Hf(NMe2)4 adsorbed on Pt(111), with a quarter layer of O in fcc hollows (2×2), coverage 0.94 per nm², intact by r2SCAN+rVV10 (remark: partly dissociated, with a bond stretched by over 18%; at best metastable, as a reacted form is lower in r2SCAN+rVV10; a bond of the surface opens) -> shortest bond from adsorbate N to surface Pt 2.09 Å, shortest bond from adsorbate Hf to surface O 1.91 Å, largest change in d(Hf–N) from the free to the adsorbed molecule 0.400 Å, largest change in d(C–N) from the free to the adsorbed molecule 0.040 Å, largest change in d(C–H) from the free to the adsorbed molecule -0.015 Å
Y,H-codoped polar orthorhombic ZrO2 (Pca2₁) with Y on 6.25% of cation sites and H on 3.12% of anion sites, stress-free, one quasi-random Zr30Y2O62H2 cell, single domain, axis 1 the long one and 3 along the polarization as counted from fluorite by r2SCAN+rVV10 (remark: not checked against measurements) -> piezoelectric coefficient e33 -1.55 C m⁻², piezoelectric coefficient e31 -1.44 C m⁻², piezoelectric coefficient e32 -1.80 C m⁻², piezoelectric coefficient e15 -0.20 C m⁻², piezoelectric coefficient e24 0.68 C m⁻²
a-In–Ga–Zn–O with cation ratio In:Ga:Zn = 2:1:1, O atom (bonded to 2 In, 1 Ga and 1 Zn; to 3 In without the defect; 2.45 Å from the defect) at interstitial H (charge -1; as H on metal; nearest metals In at 1.8 Å, In at 1.9 Å, Zn at 2.7 Å, Zn at 3.0 Å and In at 3.2 Å) by r2SCAN (remark: such values missed their lab check; a learned potential made the glass; usually not the lowest form at this charge) -> ¹⁷O quadrupole coupling constant (C_Q) 3.28 MHz, asymmetry parameter η of the electric field gradient tensor 0.63
(001)-oriented monoclinic HfO2 on amorphous SiO2, Hf atom (bonded to 6 O at 2.06 to 2.23 Å; 1.9 Å from the defect's centre; 1.5 Å into the monoclinic HfO2 from the interface) at an O vacancy (charge +1; spin moment 1 μB; 0.7 Å into the monoclinic HfO2 from the interface) in a stack by HSE06 (remark: one small model of the interface) -> q_IAO(Hf) in the ground state 1.42 e
clean iridium (111) surface, ordered monolayer of the amine C6H7N (R-NH2 → RNH2*, R = phenyl), 5.24 molecules per nm², 2 per cell by r2SCAN+rVV10 on rev-vdW-DF2 geometries (remark: not checked against measurements; a thicker slab probably binds a little more strongly; not every molecule is bonded to the surface) -> reaction energy per molecule relative to the uncoated surface and gas-phase molecules (negative = favorable) -1.12 eV
stepped Nb(110) surface with a single Fe adatom at a close-packed step by RPBE (remark: the same calculation in r2SCAN+rVV10 missed its lab check on metal adatoms; the adatom is metastable, as it's lower once it enters or rearranges the surface; the slab's magnetism may be an artefact) -> adsorption energy of the adatom attached to the step from the lower terrace, free-atom reference (negative = bound) -4.064 eV
single silver adatom on a bare NiAl(110) surface by transition-state theory on RPBE with r2SCAN+rVV10's prefactor (remark: the same calculation in r2SCAN+rVV10 missed its lab check on barriers) -> site-to-site jump frequency per path along the second-easiest direction at 25 °C 1.4e+08 s⁻¹, site-to-site jump frequency per path along the second-easiest direction at 100 °C 8.9e+08 s⁻¹, site-to-site jump frequency per path along the second-easiest direction at 250 °C 7.3e+09 s⁻¹, site-to-site jump frequency per path along the second-easiest direction at 400 °C 2.4e+10 s⁻¹
aqueous conversion of [Ce(C2H4NO2)2(OH)(H2O)3] (dodecahedral, doublet, ligand bound by 2 amine N and 2 carboxyl O) to [Ce(C2H4NO2)2(OH)(H2O)3] (pentagonal bipyramidal, doublet, ligand bound by 1 amine N and 2 carboxyl O), ligand, in any protonation state: glycinate by ωB97M-V/SMD//B3LYP-D4 with no outer waters (remark: not checked against measurements) -> standard Gibbs energy change (ΔG°, 25 °C) 1.4 kJ mol⁻¹
ligand exchange [Co(H2O)6]²⁺ + C9H6NO⁻ ⇄ [Co(C9H6NO)(H2O)4]⁺ + 2 H2O in aqueous medium, ligand, in any protonation state: 8-hydroxyquinolinate by PBE0-D3(BJ)/SMD//B3LYP-D4 with 12 explicit outer waters (remark: the same calculation in ωB97M-V/SMD missed its lab check; the method's mean absolute error on like measurements is 3.3 log units) -> base-10 logarithm of the binding constant K at 25 °C 13.7
Ge(111):H with one H on every top-layer Ge atom, after uptake of 2.4 HCl per nm², 1.25 nm² cell by RPBE//r2SCAN+rVV10 (remark: a rebuilt layer, which a real surface needn't reach; r2SCAN+rVV10 missed its lab check on level shifts) -> change in the vacuum level from the unmodified surface, with potentials aligned deep in the slab 0.71 eV
the transition state of the gas-phase ligand exchange TiF4 + SiCl(CH3)3 → TiClF3 + SiF(CH3)3, singlet path by ωB97X-D3(BJ) -> magnitude of the imaginary vibrational frequency 175 1/cm, Σq_Hirshfeld (atoms of reactant 1) -0.14 e
gas-phase protolysis TaH2Cp2Cl + HCl → TaHCp2Cl2 + H2 by transition-state theory with Eckart tunneling on r2SCAN-D4//ωB97X-D3(BJ) (remark: the same calculation in ωB97M-V missed its lab check on rates) -> log₁₀ of the second-order rate constant (cm³ molecule⁻¹ s⁻¹) in the infinite-pressure limit at 100 °C -20.4, log₁₀ of the second-order rate constant (cm³ molecule⁻¹ s⁻¹) in the infinite-pressure limit at 200 °C -18.9, log₁₀ of the second-order rate constant (cm³ molecule⁻¹ s⁻¹) in the infinite-pressure limit at 300 °C -17.9, log₁₀ of the second-order rate constant (cm³ molecule⁻¹ s⁻¹) in the infinite-pressure limit at 400 °C -17.2
amorphous In-Zn mixed oxide with a molar In-to-Zn ratio of 1:2, H atom (of a hydroxyl; nearest O at 0.993 and 1.74 Å; its O has Zn at 2.07 Å (which has 5 O), In at 2.25 Å (5 O), In at 2.26 Å (4 O)) at interstitial H (charge -1; as a hydroxyl; nearest metals Zn at 2.4 Å, Zn at 2.4 Å, Zn at 2.4 Å, Zn at 2.4 Å and In at 2.5 Å) by r2SCAN (remark: such values missed their lab check, which had only other elements; a learned potential made the glass; it may ionize in a larger cell; metals trap two of the electrons, and in HSE06 such forms are almost never as stable as charge +1) -> ²H C_Q 0.208 MHz, asymmetry parameter η of the electric field gradient tensor 0.01
alpha-Al2O3 [R-3c], interstitial Mo, net spin 2 μB at charge +2 and 1 μB at charge +1 by r2SCAN (remark: such energies were too low in their lab check) -> vertical luminescence energy for conduction-band electron capture, initial defect charge +2 1.68 eV, E_opt (vertical), electron photoionization to the conduction band from charge +1 3.87 eV, vertical emission energy for radiative hole capture at charge state +1 3.28 eV, vertical absorption energy for exciting a valence band electron to the defect at charge +2 5.47 eV
reconstructed bare m-HfO2 (001), with O swapped for 2 Cl at 5.7 nm⁻², recoil ejection of HfCl2 from the surface, kick along the outward normal to the group HfCl2 as a whole, which has 1 Hf-O and 2 Hf-Cl bonds to the surface and whose Hf lies 1.98 Å below the highest atom, 1.06 nm² cell at 0 K, one trajectory after a recoil of 3.963 eV, the departing fragment being the kicked atoms with any ligands that hung on them, less any that have broken away by r2SCAN molecular dynamics (remark: may be off, as the trajectory didn't conserve energy well) -> magnetic moment within the departing fragment's atomic spheres at 32.04 fs 0.00 Bohr magnetons, magnetic moment within the departing fragment's atomic spheres at 77.04 fs 0.00 Bohr magnetons, magnetic moment within the departing fragment's atomic spheres at 155.04 fs 0.00 Bohr magnetons, magnetic moment within the departing fragment's atomic spheres at 248.04 fs 0.00 Bohr magnetons, magnetic moment within the departing fragment's atomic spheres at 353.03 fs 0.00 Bohr magnetons, magnetic moment within the departing fragment's atomic spheres at 485.03 fs 0.00 Bohr magnetons
otherwise H-saturated 2×1 Si0.25Ge0.75(001) surface, band of the symmetric B-H stretch of BH2 bonded to two Si (one mode per cell) at the reacting site after the step B2H6(g) → BH3* + BH3(g) (at the two atoms of one dimer (bare Si and bare Si)), 2.5 nm² cell by rev-vdW-DF2 (remark: not checked against measurements; the product may have lower forms) -> IR intensity per cell with the field normal to the surface 20 km/mol
SiH3Cl adsorbate on CoSi2(111) (Si termination) precovered with acetylacetonate at 3.4 nm⁻², 1.49 nm² cell, acac: acetylacetonate by r2SCAN+rVV10//rev-vdW-DF2 (remark: the same calculation in rev-vdW-DF2 missed its lab check on clean surfaces; the layer has a lower arrangement that the search missed) -> surface binding energy of the adsorbate, E_b (negative if bound) -0.25 eV
4H-SiC [P63mc], Al on Si's site next to Cl on C's site, 4H polytype, charge -1, spin 1/2, on the hexagonal site of C and the quasi-cubic site of Si, about C1 symmetry, nucleus: Cl with 2 Si at 2.17 to 2.47 Å and 1 Al at 2.25 Å, part of the defect, 2.47 Å from the atom with the most spin by DD-PBE0 on HSE06 geometries -> ³⁵Cl quadrupole coupling constant -17.0 MHz, ∫(ρ↑ − ρ↓) dV over the atom's Voronoi cell 0.018 electrons
amorphous Ga-Zn oxide (Ga:Zn = 1:5), O atom (bonded to 2 Ga and 1 Zn; 3.05 Å from the defect) at interstitial H (charge -1; as H on metal; nearest metals Zn at 1.6 Å, Zn at 1.7 Å, Zn at 2.7 Å, Zn at 2.9 Å and Zn at 3.0 Å) by HSE06 on r2SCAN geometries (remark: such values missed their lab check; a learned potential made the glass; usually not the lowest form at this charge; includes a lasting rearrangement of the glass) -> ¹⁷O quadrupole coupling constant (C_Q) 5.88 MHz
zirconium disilicide [Cmcm], Cu solute, rich limits set by the pure elements or spontaneous vacancies, ignoring other compounds by optB86b-vdW on r2SCAN geometries (remark: not checked against measurements) -> equilibrium E_a for interstitial diffusion from the ground-state site, Zr-rich 3.81 eV, equilibrium E_a for interstitial diffusion from the ground-state site, Si-rich 2.80 eV
GaN (P63mc) with B on 6.25% of the Ga sites (2.7×10²¹ cm⁻³), periodic array of neutral dopants, at the undoped r2SCAN lattice, no spin-orbit coupling by TASK on r2SCAN geometries (remark: not checked against measurements) -> doped-to-undoped conduction band velocity ratio at the filling level for one electron per dopant, corrected for supercell band folding 0.90, Bloch character of the unfolded conduction band at the filling level for one electron per dopant atom 80 %, relative B weight in conduction-band states at the one-electron-per-dopant filling level 4.2 %, site-projected conduction-band weight (replaced atom, before doping, at the level reached with one electron per dopant) 2.3 %
amorphous In-Ga-Zn oxide (In:Ga:Zn = 1:3:6), Zn atom (bonded to 5 O; 2.85 Å from the defect) at interstitial H (charge +1; as a hydroxyl; nearest metals Ga at 2.2 Å, Zn at 2.3 Å, Zn at 2.3 Å, Zn at 2.7 Å and Zn at 2.8 Å) by r2SCAN (remark: such values missed their lab check; a learned potential made the glass; includes a lasting rearrangement of the glass) -> electric quadrupole interaction constant C_Q(⁶⁷Zn) 20.1 MHz, asymmetry parameter η of the electric field gradient tensor 0.48
amorphous In-Ga-Zn oxide (In:Ga:Zn = 5:1:6), O atom (bonded to 3 In and 1 Zn; 3.97 Å from the defect) at interstitial H (charge +1; as a hydroxyl; nearest metals Ga at 2.6 Å, In at 2.7 Å, In at 2.8 Å, In at 2.9 Å and Zn at 3.3 Å) by r2SCAN (remark: such values missed their lab check; a learned potential made the glass) -> ¹⁷O quadrupole coupling constant (C_Q) 3.64 MHz, asymmetry parameter η of the electric field gradient tensor 0.48
gaseous sulfur tetrafluoride (SF4), S atom (bonded to 4 F), isolated molecule by CCSD(T) with a fixed core hole on r2SCAN+rVV10 geometries -> S 2p3/2 CLS relative to S coordinated to 2 H in an isolated H2S molecule 7.31 eV
SiH3N(CH3)2* dissociation to SiH2N(CH3)2* and H* on the Ni/Si-terminated NiSi(111) surface at a preadsorbed CO coverage of 8.6 nm⁻², 1.16 nm² cell by rev-vdW-DF2 (remark: the barrier may be too high, as the path starts above the reactants' lowest state; the surface itself rearranges; the layer rearranges into a higher form than its reference, and a lower one may exist) -> TS Si···H distance (bond cleavage) 2.00 Å, ν‡ (magnitude of the imaginary frequency, fixed slab) 668 1/cm, net charge on the adsorbate at the saddle point (Bader partitioning) 0.04 e, ZPE difference between transition state and initial state -0.06 eV
bare (101) surface of anatase TiO2, surface Ti atom (bonded to H and 5 O; 0.7 Å below the adsorbate-free surface's top heavy atom) beside the adsorbed product of the step SiH3* → SiH2* + H* (earlier: SiH3(NiPr2) dissociates at its bond to NiPr2), coverage 0.86 per nm² by r2SCAN ΔSCF on r2SCAN+rVV10 geometries (remark: its lab check passed, but had no case like this; its calibration, in a metal, may not carry over; the product may have lower forms; less sure, as electrons probably drifted into a level that the hole pulls down; less sure for a transition metal in a compound) -> Ti 2p3/2 binding energy (referenced to the vacuum level of the adsorbate-free surface, calibrated to one measured line) 462.67 eV
wurtzite-phase Zn0.67Mg0.33O (0001) layer between two grounded V-terminated VN (111) contacts, 8 cation planes thick, ordered alloy with zigzag chains of the rarer cation, rock-salt VN strained to fit the film, single domain, at the interface that the polarization points toward by r2SCAN+rVV10 (remark: not checked against measurements; an electrode reconstructed; an interface reacted; the film reconstructed here) -> number of contacts per unit area between film Zn and electrode V atoms 11.0 per nm², minimum distance between Zn in the film and V in the electrode 3.01 Å, average Zn–V contact length (Zn in the film, V in the electrode) 3.05 Å
tetragonal germanium(IV) oxide, vacancy-silicon pair (Va_O–Si_Ge), charge +1, spin 1/2, about C2v symmetry, nucleus: Si with 5 O at 1.67 to 1.76 Å, part of the defect, 3.76 Å from the atom with the most spin by PBEsol on HSE06 geometries (remark: this charge is never the stable one) -> ∫(ρ↑ − ρ↓) dV over the atom's Voronoi cell 0.028 electrons
Si3H8* dissociation to SiH3SiHSiH3* + H* on the Ru/Si termination of CsCl-type RuSi(110), Cl-precovered at 7.2 nm⁻², 0.97 nm² cell by harmonic transition-state theory on optB88-vdW//rev-vdW-DF2 (remark: the same calculation in rev-vdW-DF2 missed its lab check on clean surfaces' barriers; the barrier may be too high, as the path starts above the reactants' lowest state; the surface itself rearranges; any barrier to entering the layer is left out) -> common logarithm of the reaction probability per surface collision from the gas phase at 300 °C, layer blocking not included 0.0
hafnium(IV) carbide [Fm-3m], vacancy-mediated migration of titanium, on Hf's site, paired with a vacancy of Hf, rich limits set by the pure elements or spontaneous vacancies, ignoring other compounds by PBEsol on r2SCAN geometries (remark: the same calculation in r2SCAN missed its lab check; a lower path may be missing; diffusion in real samples may be far faster) -> E_a for diffusion, equilibrium c_v, Hf-rich 13.35 eV, E_a for diffusion, equilibrium c_v, C-rich 12.13 eV
wurtzite ZnO [P63mc], Ga on Zn's site next to a vacancy of O, net spin 0 μB at charge +3 and 1 μB at charge +2, in a metastable form at charge +2 by DD-r2SCAN (remark: one charge is never the lowest (negative U); the pair isn't bound at some charges; from an extrapolated curve; such values missed their lab check) -> Franck–Condon shift d_FC in charge state +2, from the geometry of charge state +3 1.00 eV, Huang–Rhys factor for lattice relaxation after the charge-state change +3 → +2, evaluated in charge state +2 53
reaction Al(CH3)Br* → AlBr* + CH3* on Al-terminated D0₂₃-ZrAl3(110) by harmonic transition-state theory on r2SCAN+rVV10//rev-vdW-DF2 (remark: the same calculation in rev-vdW-DF2 missed its lab check on barriers) -> base-10 logarithm of the forward reaction rate constant in s⁻¹ at 200 °C 7.7, base-10 logarithm of the forward reaction rate constant in s⁻¹ at 300 °C 8.5, base-10 logarithm of the forward reaction rate constant in s⁻¹ at 400 °C 9.0, log10(k_rev/s⁻¹) at 300 °C, per site at unit coverages 11.9